Calculated properties

With DFT-LDA, we obtain for SbSeTeTl [Pmm2] (using the TlSbSTe cell parameters) (remark: doubtful) a N(E) within ~0.4 eV of E$_F$ of 0.429 states/eV per atom.

With r2SCAN meta-GGA, we obtain for LaPt$_4$Si$_4$Y [Cmmm] (+1% uniaxial deformation along [100], cell otherwise fixed) a calculated band gap of 0.0 eV.

Calculations on Ge5SiN8 [R-3m] with r2SCAN meta-GGA yield a direction-averaged hole mass m$_h$ (harmonic mean) of 0.770 m_e.

Calculations on cadmium metastannate (CdSnO$_3$) [Cm] with DFT (PBE) yield a unit-cell edge length a of 13.55 Å, a length of lattice vector b of 3.339 Å, a c lattice constant of 6.849 Å, a ρ of 6.226 g/cm^3, an average nearest-neighbor distance ⟨d$_{NN}$⟩ of 2.056 Å and a lattice parameter β (conventional cell) of 106.1 deg. Experiment gives CdSnO3 (perovskite type, Pnma) a density of 7.615 g/cm³ (X-ray cell volume).

With DFT (PBEsol), we obtain for Ta3VC4 [P21/m] a N(E) within ~0.4 eV of E$_F$ of 0.381 states/eV per atom.

Calculations on PtZnZr$_4$ [C2/m] (under uniaxial strain of +3% in the [100] direction) with PET-OMat-S (machine-learned potential) yield a strain energy of 2.815 meV per atom and a σ$_{uniaxial}$ (tensile > 0) of 1.400 GPa.

Calculations on CuO$_2$Zn [P$\bar{6}$m2] with DFT-LDA (remark: doubtful) yield a largest on-site spin moment of 0.000 Bohr magnetons.

With r2SCAN meta-GGA, we obtain for Al$_6$AsN$_3$P$_2$ [P3m1] a ρ of 3.089 g/cm^3, an average nearest-neighbor distance ⟨d$_{NN}$⟩ of 2.041 Å, a unit-cell edge length a of 3.496 Å, a c lattice constant of 17.31 Å and an Al-site bond distance averaged over the first neighbor shell of 2.102 Å.

With PBEsol0, we obtain for ordered Sb$_2$Se$_{1.5}$Te$_{1.5}$ [Pm] (under uniaxial strain of -2% in the [100] direction) a calculated band gap of 1.3 eV. In experiments on unstrained Sb2Se1.5Te1.5 (alloy), the optical gap is 0.09 eV (optical properties).

With DFT-LDA, we obtain for Cs2AuBiI6 [P4/mmm] (remark: doubtful) a N(E) within ~0.2 eV of E$_F$ of 0.149 states/eV per atom.

Calculations on HfO$_4$Sn [Cmmm] with DFT (PBEsol) yield a ΔH$_f$ of -2.7 eV per atom.

With SevenNet-l3i5 (machine-learned potential), we obtain for GeLaRu$_3$Si [P6$_3$/mmc] a G$_{VRH}$ of 53.26 GPa, an E$_{VRH}$ of 145.7 GPa, a Poisson's ratio from the Hill-averaged bulk and shear moduli of 0.367, a longitudinal sound velocity v$_l$ (polycrystalline) of 5.436 km s⁻¹, a v$_t$ (polycrystal) of 2.488 km s⁻¹ and a Θ$_D$ (elastic) of 321.8 K.